Computed values

r²SCAN+rVV10 predicts that AlSiTe3 (space group P-31m, no. 162) has an occupation n_3p per Al atom of 1.9, an occupation n_3p per Si atom of 2.6, an occupation n_5s per Te atom of 1.7, a VBM-referenced center of mass of the occupied Te 5s partial DOS of -10.58 eV, an occupation n_5p per Te atom of 4.2 and a VBM-referenced center of mass of the occupied Te 5p partial DOS of -2.24 eV.
r²SCAN predicts that MgSe8Zr4 (space group C2/m, no. 12) has an occupation n_4d per Zr atom of 2.8, an occupation n_4p per Se atom of 4.6 and a barycentre of the filled part of the Se 4p band referenced to the Fermi energy of -3.68 eV.
r²SCAN predicts that BiCaLa2O6 (space group R3, no. 146) has an occupation n_6p per Bi atom of 1.2, a VBM-referenced center of mass of the occupied Bi 6p partial DOS of -4.42 eV, an occupation n_2p per O atom of 4.9 and a VBM-referenced center of mass of the occupied O 2p partial DOS of -2.60 eV.
r²SCAN+rVV10 predicts that FHfRbSe2 (space group P2_1/m, no. 11) has an occupation n_4p per Rb atom of 6.0, a VBM-referenced center of mass of the occupied Rb 4p partial DOS of -10.18 eV, an occupation n_5d per Hf atom of 2.2, a VBM-referenced center of mass of the occupied Hf 5d partial DOS of -3.01 eV, an occupation n_4p per Se atom of 4.8 and a VBM-referenced center of mass of the occupied Se 4p partial DOS of -1.80 eV.
r²SCAN gives Ag2InMgZn (space group P3m1, no. 156) an occupation n_5p per In atom of 2.9 and a barycentre of the filled part of the In 5p band referenced to the Fermi energy of -2.68 eV.
r²SCAN predicts that CaO4Rh3 (space group Pm-3n, no. 223) has an occupation n_4d per Rh atom of 7.6, a barycentre of the filled part of the Rh 4d band referenced to the Fermi energy of -2.30 eV, an occupation n_2p per O atom of 5.0 and a barycentre of the filled part of the O 2p band referenced to the Fermi energy of -5.10 eV.
r²SCAN predicts that Al2GePt5 (space group Pbam, no. 55) has an occupation n_5d per Pt atom of 9.0, a barycentre of the filled part of the Pt 5d band referenced to the Fermi energy of -4.17 eV, an occupation n_3p per Al atom of 2.1, a barycentre of the filled part of the Al 3p band referenced to the Fermi energy of -5.28 eV, an occupation n_4s per Ge atom of 1.3 and a barycentre of the filled part of the Ge 4s band referenced to the Fermi energy of -10.53 eV.
r²SCAN+U+rVV10 gives Cl3FeH4N (space group P1, no. 1) an occupation n_3p per Cl atom of 5.6 and a VBM-referenced center of mass of the occupied Cl 3p partial DOS of -2.82 eV.
r²SCAN predicts that Ca3IrC4 (space group C2/m) has an occupation n_5d per Ir atom of 8.2, a barycentre of the filled part of the Ir 5d band referenced to the Fermi energy of -2.80 eV, an occupation n_2p per C atom of 3.4 and a barycentre of the filled part of the C 2p band referenced to the Fermi energy of -5.13 eV.
r²SCAN+U gives AlCoIrO6 (space group P-31c, no. 163) an occupation n_2p per O atom of 4.9 and a barycentre of the filled part of the O 2p band referenced to the Fermi energy of -3.61 eV.
r²SCAN predicts that Pt5Rh (space group C2/m, no. 12) has an occupation n_4d per Rh atom of 8.1, a barycentre of the filled part of the Rh 4d band referenced to the Fermi energy of -2.76 eV, an occupation n_5d per Pt atom of 8.9 and a barycentre of the filled part of the Pt 5d band referenced to the Fermi energy of -3.50 eV.
r²SCAN predicts that HoTiSi (space group P4/nmm) has an occupation n_5d per Ho atom of 2.1, a barycentre of the filled part of the Ho 5d band referenced to the Fermi energy of -1.86 eV, an occupation n_3d per Ti atom of 2.9, a barycentre of the filled part of the Ti 3d band referenced to the Fermi energy of -1.36 eV, an occupation n_3p per Si atom of 3.3 and a barycentre of the filled part of the Si 3p band referenced to the Fermi energy of -2.36 eV.
r²SCAN predicts that F5RbSbTl (space group Cmcm, no. 63) has an occupation n_5s per Sb atom of 1.6, a VBM-referenced center of mass of the occupied Sb 5s partial DOS of -5.32 eV, an occupation n_5p per Sb atom of 1.3, a VBM-referenced center of mass of the occupied Sb 5p partial DOS of -3.77 eV, an occupation n_2p per F atom of 5.6 and a VBM-referenced center of mass of the occupied F 2p partial DOS of -3.36 eV.
r²SCAN predicts that YbPtSi (space group Pnma) has an occupation n_5d per Yb atom of 2.0, a barycentre of the filled part of the Yb 5d band referenced to the Fermi energy of -3.86 eV, an occupation n_4f per Yb atom of 13.6, a barycentre of the filled part of the Yb 4f band referenced to the Fermi energy of -0.35 eV, an occupation n_5d per Pt atom of 8.9 and a barycentre of the filled part of the Pt 5d band referenced to the Fermi energy of -3.98 eV.
r²SCAN gives Ge2LaRu (space group Pnma, no. 62) an occupation n_5d per La atom of 2.2, a barycentre of the filled part of the La 5d band referenced to the Fermi energy of -2.48 eV, an occupation n_4f per La atom of 0.2, a barycentre of the filled part of the La 4f band referenced to the Fermi energy of -1.63 eV, an occupation n_4d per Ru atom of 7.5 and a barycentre of the filled part of the Ru 4d band referenced to the Fermi energy of -2.34 eV.
r²SCAN predicts that Cr2MoV (space group P4/mmm, no. 123) has an occupation n_3d per V atom of 3.8, a barycentre of the filled part of the V 3d band referenced to the Fermi energy of -1.60 eV, an occupation n_4d per Mo atom of 5.3, a barycentre of the filled part of the Mo 4d band referenced to the Fermi energy of -2.62 eV, an occupation n_3d per Cr atom of 5.2 and a barycentre of the filled part of the Cr 3d band referenced to the Fermi energy of -1.80 eV.
r²SCAN+rVV10 gives HgRb2S4Ti (space group Fddd, no. 70) an occupation n_4p per Rb atom of 6.0, a VBM-referenced center of mass of the occupied Rb 4p partial DOS of -10.67 eV, an occupation n_5d per Hg atom of 9.9, a VBM-referenced center of mass of the occupied Hg 5d partial DOS of -6.79 eV, an occupation n_3d per Ti atom of 2.7 and an occupation n_3p per S atom of 4.9.
r²SCAN+rVV10 predicts that EuCl2·2H2O (space group C2/c, no. 15) has an occupation n_5d per Eu atom of 0.8, a VBM-referenced center of mass of the occupied Eu 5d partial DOS of -6.34 eV, an occupation n_4f per Eu atom of 7.0, a VBM-referenced center of mass of the occupied Eu 4f partial DOS of -0.05 eV, an occupation n_2p per O atom of 4.9 and a VBM-referenced center of mass of the occupied O 2p partial DOS of -8.53 eV.
r²SCAN gives NbRuSb half-Heusler an occupation n_4d per Nb atom of 4.1, a VBM-referenced center of mass of the occupied Nb 4d partial DOS of -2.08 eV, an occupation n_4d per Ru atom of 7.5, a VBM-referenced center of mass of the occupied Ru 4d partial DOS of -2.38 eV, an occupation n_5s per Sb atom of 1.4 and a VBM-referenced center of mass of the occupied Sb 5s partial DOS of -10.06 eV.
r²SCAN+rVV10 predicts that La2YTe4 (space group Imma) has an occupation n_5p per Te atom of 4.5 and a barycentre of the filled part of the Te 5p band referenced to the Fermi energy of -3.23 eV.
r²SCAN predicts that Sr3YZn4 (space group P4/mmm, no. 123) has an occupation n_4d per Y atom of 2.7, a barycentre of the filled part of the Y 4d band referenced to the Fermi energy of -1.58 eV, an occupation n_3d per Zn atom of 10 and a barycentre of the filled part of the Zn 3d band referenced to the Fermi energy of -7.21 eV.
r²SCAN+rVV10 gives La5PSe4 (space group I4/mmm, no. 139) an occupation n_5d per La atom of 2.1, an occupation n_4f per La atom of 0.2, a barycentre of the filled part of the La 4f band referenced to the Fermi energy of -2.31 eV, an occupation n_3p per P atom of 3.8, a barycentre of the filled part of the P 3p band referenced to the Fermi energy of -2.66 eV and an occupation n_4p per Se atom of 4.4.
r²SCAN predicts that HN3Th2 (space group P3m1, no. 156) has an occupation n_1s per H atom of 0.3 and a VBM-referenced center of mass of the occupied H 1s partial DOS of -5.55 eV.
r²SCAN gives AlGaLa6 (space group I4/mmm, no. 139) an occupation n_4p per Ga atom of 2.0, a barycentre of the filled part of the Ga 4p band referenced to the Fermi energy of -1.50 eV, an occupation n_3p per Al atom of 1.9 and a barycentre of the filled part of the Al 3p band referenced to the Fermi energy of -1.50 eV.
r²SCAN predicts that La2NpN4 (space group Pbam) has an occupation n_5f per Np atom of 3.8, a VBM-referenced center of mass of the occupied Np 5f partial DOS of -1.13 eV, an occupation n_2p per N atom of 3.8 and a VBM-referenced center of mass of the occupied N 2p partial DOS of -2.04 eV.
r²SCAN predicts that Al2Cu3PdTi2 (space group P-4m2, no. 115) has an occupation n_3p per Al atom of 2.8 and a barycentre of the filled part of the Al 3p band referenced to the Fermi energy of -3.49 eV.
r²SCAN predicts that AsPd2Sn (space group P2_1/c, no. 14) has an occupation n_4d per Pd atom of 9.2, a barycentre of the filled part of the Pd 4d band referenced to the Fermi energy of -3.71 eV, an occupation n_5s per Sn atom of 1.5, a barycentre of the filled part of the Sn 5s band referenced to the Fermi energy of -7.68 eV, an occupation n_5p per Sn atom of 2.5 and a barycentre of the filled part of the Sn 5p band referenced to the Fermi energy of -3.59 eV.
r²SCAN predicts that Cu4MgSc5 (space group P4/mmm, no. 123) has an occupation n_3d per Sc atom of 2.0, a barycentre of the filled part of the Sc 3d band referenced to the Fermi energy of -1.74 eV, an occupation n_3d per Cu atom of 9.7 and a barycentre of the filled part of the Cu 3d band referenced to the Fermi energy of -3.39 eV.
r²SCAN gives BaGeO4Zn (space group P6_3, no. 173) an occupation n_5p per Ba atom of 5.9, a VBM-referenced center of mass of the occupied Ba 5p partial DOS of -10.31 eV, an occupation n_3d per Zn atom of 9.9, a VBM-referenced center of mass of the occupied Zn 3d partial DOS of -3.92 eV, an occupation n_4s per Ge atom of 0.5 and a VBM-referenced center of mass of the occupied Ge 4s partial DOS of -6.59 eV.
r²SCAN+rVV10 gives La2P3Y (space group I4/mmm, no. 139) an occupation n_5d per La atom of 2.0, an occupation n_4f per La atom of 0.2, a barycentre of the filled part of the La 4f band referenced to the Fermi energy of -1.26 eV, an occupation n_4d per Y atom of 1.8, an occupation n_3p per P atom of 4.0 and a barycentre of the filled part of the P 3p band referenced to the Fermi energy of -1.69 eV.
r²SCAN gives Au2Ga2LaZn (space group P-3m1, no. 164) an occupation n_3d per Zn atom of 10, a barycentre of the filled part of the Zn 3d band referenced to the Fermi energy of -7.68 eV, an occupation n_4s per Ga atom of 1.3, a barycentre of the filled part of the Ga 4s band referenced to the Fermi energy of -6.56 eV, an occupation n_4p per Ga atom of 2.5 and a barycentre of the filled part of the Ga 4p band referenced to the Fermi energy of -3.02 eV.
r²SCAN gives NNbO (space group C2/m, no. 12) an occupation n_4d per Nb atom of 2.6, a VBM-referenced center of mass of the occupied Nb 4d partial DOS of -3.65 eV, an occupation n_2p per O atom of 4.8, a VBM-referenced center of mass of the occupied O 2p partial DOS of -3.14 eV, an occupation n_2p per N atom of 4.1 and a VBM-referenced center of mass of the occupied N 2p partial DOS of -2.18 eV.